Calculated properties

Q: What does DFT (r2SCAN) give for Au substituting for Hg in Ag2HgSiS4 (Pmn21) (1 in 4)?
A: The cell parameter a is 7.650 Å, the b is 6.952 Å, the c-axis lattice parameter is 6.670 Å, the average nearest-neighbor distance at the 4-coordinate dopant site is 2.643 Å and the relative variation of the volume per atom is -0.926 %.

Q: What does DFT-PBEsol give for a (001) slab of Ta8Pt intermetallic (Fmmm) (6.8 Å thick)?
A: The surface energy per unit area is 3.05 J m⁻².

Task: estimate the hybrid DFT (HSE06) result for the point defect V_Zn (q = 0) (8-fold site) in Ba4Zn3 intermetallic (R-3m) (28-atom simulation cell).
Answer: N(E) within ~0.4 eV of EF 0.949 states/eV per atom

Q: What does PET-MAD-S 1.6 (machine-learned potential) give for Au3Ag2Sn3 intermetallic (P6_3/mcm)?
A: The V/N is 21.7 A^3/atom.

Q: What does rVV10 give for an isolated sheet of ruthenium selenide RuSe2 (C2/m) (thickness 1 layer)?
A: The ΔEf is -0.19 eV per atom.

Q: What does DFT-PBEsol give for Fe2Rh3Au3Al4 (I4/mmm) (remark: doubtful: the cell and its end members may not have kept one structure)?
A: The energy relative to the composition-weighted average of FeRh3Al2 and FeAu3Al2 in their P4/mmm forms is 30.45 meV/atom.

Task: estimate the hybrid DFT (HSE06) result for the (0001) surface of Mg3Zr4 (P63/m) (7.5 Å film).
Answer: N(E) within ~0.2 eV of EF 0.790 states/eV per atom

Q: What does GW (G0W0 from r²SCAN) give for the beryllium tin antimonide BeSnSb2 (I-42d)?
A: The calculated Eg (direct) is 0.779 eV.

Task: estimate the DFT (r2SCAN) result for a neutral Co vacancy in MnFe4Co3 (R-3m) (32-atom cell).
Answer: N(E) within ~0.4 eV of EF 0.515 states/eV per atom, near-EF spin polarization -36.45 %, net spin magnetisation per cell 75.61 μ_B and maximum local spin moment 3.414 μ_B

Task: estimate the DFT (r2SCAN) result for W substituting for Mo (11-fold site) in Mo3Al8 (C2/m) (1 in 9) (remark: doubtful: the average over energy may be far from the value at the Fermi level itself, and can even change the other way).
Answer: N(E) within ~0.4 eV of EF 0.170 states/eV per atom

Q: What does DFT-PBEsol give for the (110) surface of Mg3HfNi4 (P4/mmm) (4.3 Å film)?
A: The workfunction is 3.68 eV.

Q: What does DFT (r2SCAN) give for a (110) slab of MgZr4Rh5 intermetallic (P4/mmm) (9.2 Å thick)?
A: The surface energy per unit area is 1.50 J m⁻².

Q: What does BLYP give for the (001) surface of lacunar spinel V4GeSe8 (F-43m) (5.0 Å film) (remark: doubtful: it includes the strain energy of another functional's geometry)?
A: The surface energy per unit area is -0.07 J m⁻².

Q: What does DFT (r2SCAN) give for a (010) slab of titanium palladium silicide TiPdSi (Pnma) (5.6 Å thick)?
A: The mean nearest-neighbor separation is 2.456 Å, the extent of the slab's atomic coordinates along the surface normal is 3.933 Å and the shortest interatomic distance d_min is 2.341 Å.

Task: estimate the PBEsol+DMFT result for HfZrTiVTe8 (Cm).
Answer: largest screened d-shell local moment in the paramagnetic phase 1.852 μ_B, maximum short-time (τ = 0) d-shell moment 2.444 μ_B and quasiparticle mass enhancement factor m*/mb 2.666

Q: What does hybrid DFT (HSE06) give for a (100) slab of Fe5Rh intermetallic (C2/m) (8.6 Å thick)?
A: The workfunction is 3.72 eV.